DFT results

Crystal  Symmetry  Case  Method  Remark  Result  observed
CdSe  P4$_2$/mnm  -  DFT-PBEsol  -  shear modulus (VRH average) 9.04 GPa; polycrystalline Young's modulus (Hill) 25.51 GPa; C$_{11}$ 50.18 GPa; C$_{12}$ 44.27 GPa; C$_{13}$ 42.10 GPa; C$_{33}$ 82.24 GPa  CdSe (P63mc): shear modulus 15.3 GPa, Young's modulus 50 GPa
Mn$_2$Pt$_5$Zn  -  (100)-cut slab, parent-cubic {110} orientation, thickness of about 8 Å, with replacement of the outermost manganese by vanadium  BEEF-vdW  -  electron work function 4.75 eV  -
FeIr$_4$Zn (101) surface  P4/mmm  10.5-Å-thick slab  DFT-PBEsol  not the ground state  electron work function 4.99 eV  -
Hf2TaRu  P4/mmm  (110) surface, 6.8 Å film  DFT-r2SCAN  -  γ$_{surf}$ 2.24 J/m^2  -
Mn$_2$GeI$_6$  P$\bar{3}$1m  2D slab, 2-layer stack  r2SCAN+rVV10  not the ground state  energy of cleavage 0.22 J/m^2  -
VZn$_3$Pt$_5$  Imm2  -  MACE-MPA-0 (machine-learned potential)  doubtful: the cell and its end members may not have kept one structure  enthalpy of mixing ΔH$_{mix}$ from the I4/mmm end members VZn$_8$ and VPt$_8$ -259.4 meV/atom  -
Ta$_3$As  I$\bar{4}$  -  DFT-PBEsol  -  formation energy per atom -0.36 eV/atom  -
Hf3Rh2NiInAl2  Cm  neutral Hf vacancy (site 2 of 2), 27-atom cell, from the pure elements  DFT-PBEsol  -  E$_f$ 3.37 eV  -